Formula, Space group, Case, Functional, Remark, Result
TiTaRuAl3, Amm2, -, HSE06, -, E_f -0.43 eV/atom
trigonal Al4 As3 In2 P3, P3m1, -, PBEsol, -, me* 0.36 m0
orthorhombic SrSc2O4 (strontium scandate), Pnma, -, rMS-RPBEl, doubtful: it includes the strain energy of another functional's geometry, E_f -3.21 eV/atom
tetragonal Cd1 Cu1 Y2, P4/mmm, -, HSE06, -, C13 46.70 GPa; C33 94.65 GPa; C44 41.12 GPa; Poisson's ratio νH in the Hill approximation 0.275; polycrystalline longitudinal sound velocity 4.154 km/s; transverse acoustic velocity vT in polycrystalline form 2.314 km/s
Zr2VAl3, R-3m, -1.2% uniaxial strain along [0001], r2SCAN, -, mean ε_trans 0.265 %
monoclinic F1 In1 Se1, C2/m, -, rSCAN, -, hole effective mass (harmonic mean over directions) 0.695 m0
orthorhombic Mo5 Ta3, Amm2, -, PET-OMat-S (machine-learned potential), without LO-TO splitting, highest phonon wavenumber at q = 0 (without LO–TO splitting) 241 cm⁻¹
monoclinic Br2 Cl1 I1, C2/m, (001) in-plane biaxial strain of -1.5%, HSE06+D3, -, a-axis lattice constant 16.85 angstrom; b-axis lattice constant 7.049 angstrom; cell length c 5.136 angstrom; crystal density 3.670 g cm⁻³; mean distance to the closest neighbouring atom 2.502 angstrom; minimum first-shell distance around Br 2.376 angstrom
rhombohedral Ca1 Li2 Na2 P2, R-3m, uniaxial strain ∥ [1-100]: -0.8%, r2SCAN, without LO-TO splitting, highest phonon wavenumber at q = 0 (without LO–TO splitting) 419 cm⁻¹
MoWN4, Pmm2, -, r2SCAN, -, crystal density 9.797 g cm⁻³; mean distance to the closest neighbouring atom 1.631 angstrom; mean Mo–neighbor distance (6 nearest neighbors) 2.095 angstrom; mean W–neighbor distance (6 nearest neighbors) 2.080 angstrom
tetragonal Mg1 Te2 Zn1, I-42d, (110) in-plane biaxial strain of +0.5%, PBEsol, -, energy relative to the unstrained structure 0.331 meV/atom; direction-averaged in-plane stress σip (positive for tension) 0.347 GPa
AgNCO, P21/m, -4.5% uniaxial strain along [100], r2SCANh, -, calculated smallest direct gap 4.362 eV